| compound | symmetry | system | theory | remark | S (600 K, doping 1e+18 cm⁻³) [uV/K] | S (600 K, doping 1e+19 cm⁻³) [uV/K] | S (600 K, doping 1e+20 cm⁻³) [uV/K] | S (600 K, doping 1e+21 cm⁻³) [uV/K] |
|---|---|---|---|---|---|---|---|---|
| monoclinic LuBiO₄ | P2₁/c, no. 14 | mobile holes (h⁺) | r²SCAN + SOC | The undoped crystal's own electrons and holes change the coefficient by 10 μV/K or more up to 10¹⁹ per cm³ at 900 K, and the second set's often at heavier doping and lower temperature too. Those values, of which some even have their sign reversed, hang on the gap, and on giving electrons and holes the same relaxation time. r2SCAN usually makes a gap too narrow. HSE06 gives these bands a gap of 2.15 eV; The holes are so heavy that they may hop rather than move in bands, which the calculation assumes | 806 | 608 | 410 | 217 |